Ni [Fm-3m, no. 225], pure shear stress on the (111) plane in the [-1-12] direction | r2SCAN (remark: not checked against measurements; in PBEsol an instability sets in before the peak) | critical engineering shear strain at the stress peak 28 %
NiSi2 (nickel silicide) [Fm-3m, no. 225], cubic fluorite, shear plane (111), shear direction [11-2], all other σij = 0 | PBEsol (remark: not checked against measurements) | critical engineering shear strain at the stress peak 25.6 %
TiB2 [P6/mmm], AlB2-type structure, in shear on (0001) along [1-100], other stresses relaxed | RPBE (remark: not checked against measurements) | critical engineering shear strain at the stress peak 28 %
HfO2 (hafnium oxide) [Pca2_1, no. 29], polar orthorhombic, axes b < c < a, shear on the (001) plane along [010], other stress components relaxed | RPBE (remark: not checked against measurements) | critical engineering shear strain at the stress peak 10.1 %
RuO2 (ruthenium oxide) [P4_2/mnm, no. 136], rutile type, shear system (010)[001], other stress components held at zero | PBEsol (remark: not checked against measurements; in r2SCAN an instability sets in before the peak; the crystal gives way abruptly) | critical engineering shear strain at the stress peak 26.1 %
RuSi (ruthenium silicide) [Pm-3m, no. 221], pure shear stress on the (110) plane in the [1-11] direction | PBEsol (remark: not checked against measurements; in r2SCAN an instability sets in before the peak) | critical engineering shear strain at the stress peak 19.7 %
Ru [P6_3/mmc, no. 194], pure shear stress on the (11-22) plane in the [-1-123] direction | r2SCAN (remark: not checked against measurements; in r2SCAN an instability sets in before the peak) | critical engineering shear strain at the stress peak 15.1 %
ZrAl3 intermetallic [I4/mmm, no. 139], D0₂₃, shear on the (010) plane in the [100] direction, remaining stress components relaxed to zero | RPBE (remark: not checked against measurements) | critical engineering shear strain at the stress peak 26 %
TiO2 (titanium oxide) [I4_1/amd, no. 141], anatase, (011)[100] shear, remaining stresses relaxed to zero | RPBE (remark: not checked against measurements; the crystal gives way abruptly) | critical engineering shear strain at the stress peak 17.1 %
MgAl2O4 (magnesium aluminum oxide) [Fd-3m, no. 227], spinel lattice, [11-2] shear in the (111) plane, with all other stresses relaxed | PBEsol (remark: not checked against measurements; in r2SCAN an instability sets in before the peak) | critical engineering shear strain at the stress peak 49 %
Zr [P6_3/mmc, no. 194], pure shear stress on the (0001) plane in the [2-1-10] direction | RPBE (remark: not checked against measurements) | critical engineering shear strain at the stress peak 16.1 %
InAs (indium arsenide) [F-43m, no. 216], pure shear stress on the (111) plane in the [1-10] direction | PBEsol (remark: not checked against measurements) | critical engineering shear strain at the stress peak 28 %
Mo3Si (molybdenum silicide) [Pm-3n, no. 223], Cr3Si prototype, fully relaxed shear in the (001)[110] slip system | r2SCAN (remark: not checked against measurements) | critical engineering shear strain at the stress peak 28 %
Pt2Si (platinum silicide) [I4/mmm, no. 139], pure shear stress on the (010) plane in the [100] direction | PBEsol (remark: not checked against measurements; the crystal gives way abruptly) | critical engineering shear strain at the stress peak 3.9 %
RhSi (rhodium silicide) [P2_13, no. 198], B20 structure, (001)[010] shear, other stresses relaxed | PBEsol (remark: not checked against measurements) | critical engineering shear strain at the stress peak 15.8 %
GaAs (gallium arsenide) [F-43m, no. 216], pure shear stress on the (111) plane in the [1-10] direction | PBEsol (remark: not checked against measurements) | critical engineering shear strain at the stress peak 28 %